Computed values

Crystal, Space group, Functional, Shear modulus [GPa], Young's modulus [GPa], Poisson ratio, Density [g/cm³], Hydrostatic bulk modulus [GPa], Universal anisotropy index
GaIr4Sn3Sr2, P-4m2, DFT (r2SCAN), 37.4, 101, 0.36, 10.6, 117, 0.10
MgInF6, Fm-3m, DFT (r2SCAN), 21.6, 59.0, 0.36, 3.21, 72.7, 8.7